Simulation summary

We ran DFT-PBEsol on In2GaSb2Bi [Imm2] and found that its formation energy is -0.02 eV per atom. When Sn8AuCo [#21] is calculated with DFT-r2SCAN, the formation energy is 0.03 eV per atom. We ran revPBE+D3(BJ) on ordered In0.2Ga0.8N [#119] and found that its formation energy is -0.37 eV per atom. When In2GaSb3 [Imm2] is calculated with DFT-r2SCAN, the formation energy is -0.23 eV per atom. We ran DFT-r2SCAN on ordered Zn0.5Hg0.5Se [#115] and found that its formation energy is -0.55 eV per atom. When Zn6S5Se [#156] is calculated with PBE+rVV10L (remark: doubtful: it includes the strain energy of another functional's geometry), the formation energy is -0.81 eV per atom. When Cr4TaCN4 [#156] is calculated with MACE-MPA-0 (machine-learned potential), the formation energy is -0.41 eV per atom. We ran DFT-PBE on Bi2RuAlO6 [P4/mmm] (remark: doubtful: it includes the strain energy of another functional's geometry) and found that its formation energy is -1.37 eV per atom. When LiCsSO [#156] is calculated with LAK, the formation energy is -1.10 eV per atom. When SnGeO2 [R-3m] is calculated with MACE-MPA-0 (machine-learned potential), the formation energy is -0.85 eV per atom. We ran revPBE on FeCr2S2Se2 [C2/m] (remark: doubtful: it includes the strain energy of another functional's geometry) and found that its formation energy is -0.45 eV per atom. We ran DFT-PBEsol on GeBiSbTe4 [#119] and found that its formation energy is -0.02 eV per atom. When SnCuO2 [#129] is calculated with PBE+D3(BJ), the formation energy is -0.86 eV per atom. When CaMn3Te4 [P-3m1] is calculated with DFT-PBEsol (remark: not the ground state), the formation energy is -0.37 eV per atom. When Pt3As2Se2 [#199] is calculated with DFT-PBE, the formation energy is -0.15 eV per atom. When GaBP2 [#115] is calculated with PBEsol+D3(BJ), the formation energy is -0.20 eV per atom.